First-principles data

Task: estimate the harmonic transition-state theory on RPBE//rev-vdW-DF2 result for the reaction Sc(acac)3* → Sc(CH3C(O)CHC(CH2)O)(acac)2* + H* on Al/Sc-terminated Al3Sc(111) precovered with 1.5 acac per nm² (2.03 nm² cell, acac: acetylacetonate) (remark: the barrier may be too high, as the path starts above the reactants' lowest state; the layer rearranges into a higher form than its reference, and a lower one may exist; may be too fast, as any rise to the separated fragments isn't counted; the reactant is unbound in this method, so this means little).
Answer: log10 of the rate constant of the forward reaction in s⁻¹ at 200 °C 1.8, log10 of the rate constant of the forward reaction in s⁻¹ at 300 °C 3.8 and log10 of the rate constant of the forward reaction in s⁻¹ at 400 °C 5.1

Task: estimate the r2SCAN+rVV10 on rev-vdW-DF2 geometries result for an ordered monolayer of the phosphonic acid C4H11O3P (R-PO(OH)2 → RPO3H* + H*, R = butyl, H* on a surface anion) on bare GeO<sub>2</sub>(110) in the rutile structure (packing density 3.74 molecules/nm², 2 per supercell) (remark: this kind of calculation missed its lab check; sensitive to the slab's thickness; such changes were mostly too negative; a proton has passed between the heads, so the equation gives their average form).
Answer: coating-induced work function change Δφ from the vacuum level shift under flat-band conditions -2.27 eV

Task: estimate the r2SCAN with semicore states result for an O atom (bonded to 3 Ga at 1.81 to 1.95 Å) in a-In–Ga–Zn–O with cation ratio In:Ga:Zn = 1:4:1 (sample 7, generated by quenching, no defect introduced) (remark: such values missed their lab check; a learned potential made the glass).
Answer: nuclear quadrupole coupling constant C_Q of ¹⁷O 6.05 MHz

Task: estimate the HSE06-D3(BJ)//r2SCAN+rVV10 result for the etch step (*O)2SiF2 + ClF3(g) → (*O)SiF3 + *OClF2 (ClF3 breaking the Si-O back bond; once the site has reacted with 1 HF) on SiO<sub>2</sub> (amorphous, F coverage 4.1 nm⁻²) (cleavage of the 1.60 Å bond of the Si initially coordinated by F at 1.56 and 1.57 Å and O at 1.60 and 1.60 Å, cell area 1.45 nm²) (remark: not checked against measurements; one patch of a glass that a learned potential made; one site of one small amorphous model; the surface is metastable, as it has a lower form).
Answer: reactant adsorption energy (negative if bound) -0.27 eV, relative energy of the product (separated reactants = 0) -0.26 eV and reaction energy ΔE at the best site identified (product minus isolated reactants) -0.86 eV

Q: What does r2SCAN+rVV10 on r2SCAN geometries give for an extra Nb atom in hydrogenated amorphous silicon carbonitride (SiCN:H) with 39% H (charge +3, Fermi level at mid-gap, mean over cells' lowest sites) (remark: not checked against measurements; the glass is a bond-switching model; the glass settled further in some cells)?
A: The solution energy with respect to elemental bulk Nb is 6.42 eV and the solution energy relative to a free niobium atom is -0.34 eV.

Q: What does ωB97X-D3(BJ) give for gaseous Ga(CH3)2(NH2)?
A: The total dipole moment is 0.17 D.

Q: What does r2SCAN meta-GGA give for an added Ir atom in a-Ga<sub>2</sub>O<sub>3</sub> (charge state -1, averaged over the lowest-energy site in each cell) (remark: a learned potential made the glass; charge or spin leaves the guest in some cells)?
A: The Bader charge on the Ir atom is 0.28 e and the spin moment of the whole cell (N↑ − N↓) is 0.0 Bohr magnetons.

Q: What does HSE06 on r2SCAN geometries give for a Zn atom (bonded to 4 O; 3.73 Å from the defect) at an O vacancy holding two H (charge 0; as two H on metals; the missing O was bonded to 4 Zn; nearest metals Zn at 1.6 Å, Zn at 2.1 Å, Zn at 2.1 Å, Zn at 2.7 Å and Zn at 3.5 Å) in gallium zinc oxide (amorphous, 1 Ga per 5 Zn) (remark: such values missed their lab check; a learned potential made the glass; includes a lasting rearrangement of the glass; the sign means little, as η is near 1)?
A: The ⁶⁷Zn NQCC (C_Q) is -25.1 MHz.

Q: What does HSE06 (partly with r2SCAN force constants) + T-matrix and Boltzmann transport give for Cr on Ge's site in diamond-cubic Ge [Fd-3m] (neutral, 2 unpaired electrons, 1e20 defects/cm³, 300 K, relaxation-time approximation) (remark: the same calculation in r2SCAN missed its lab check; leaves out scattering by the defect's spin or reorientation; from a small supercell, whose images affect the defect strongly)?
A: The upper cutoff frequency for 50% of the cumulative phonon thermal conductivity is 1.1 THz and the phonon mean free path Λ corresponding to a normalized cumulative thermal conductivity of 50% is 650 nm.

Task: estimate the rev-vdW-DF2 on r2SCAN+rVV10 geometries result for one S atom on free-standing monolayer h-BN with a mono-H-terminated tetravacancy (one N and its three neighbours removed, 6 terminated rim atoms) (remark: barely checked against measurements).
Answer: E<sub>b</sub> (most stable site, vs. free atom, positive when bound) 1.36 eV and energy of the deepest site relative to adsorption on the pristine sheet -0.38 eV

Q: What does r2SCAN with half a core hole give for an O atom (neighbours Ga at 1.83 Å (which has 4 O), Ga at 1.86 Å (4 O), Zn at 2.03 Å (4 O)) in gallium zinc oxide (amorphous, 1 Ga per 1 Zn) (no defects, quench #6, broadening = 1 eV, energy calibrated to expt. ZnO peak) (remark: not checked against measurements; a learned potential made the glass)?
A: The peak absorption cross section at the oxygen K edge (1st peak out of 3) is 0.96 Mb, the maximum cross-section σ<sub>max</sub> of O K-edge absorption peak 2 of 3 is 0.98 Mb and the O K-edge XAS peak height (absolute cross section, 3rd of 3 peaks) is 0.44 Mb.

Q: What does ωB97X-D3(BJ) give for the gas-phase reaction of Ga(CH<sub>3</sub>)<sub>3</sub> with CH<sub>3</sub>C(O)OH to form Ga(CH<sub>3</sub>C(O)O)(CH<sub>3</sub>)<sub>2</sub> by proton transfer and CH<sub>4</sub> elimination?
A: The entropy of the singlet transition state relative to the separated reactants at 298 K and 1 bar is -177.7 J/(mol K) and the zero-point energy of the singlet transition state relative to the separated reactants is -3.8 kJ mol⁻¹.